1. Zn diffusion along the coincidence interface of Ru(0001) with O-terminated α-quartz SiO2(0001), matched at 13:4 surface cells, rotated by 13.9°, SiO2 strained by -0.9% and -0.9%: DFT (r2SCAN) (remark: this method missed its lab check; an idealized interface; metastable, as the host can rebuild around the defect) energy of the Zn interstitial or interstitialcy above the most stable state of Zn there 0.00 eV